| Formula | Space group | Functional | Result |
|---|---|---|---|
| B4Ti | #166 | r²SCAN | magnetic moment 0.0 μB per atom |
| YPtAl | Pnma | r²SCAN | density 8.78 g/cm³; energy above competing phases -71 meV/atom; cohesive energy 5.71 eV/atom; states at Fermi level 0.48 per eV per atom |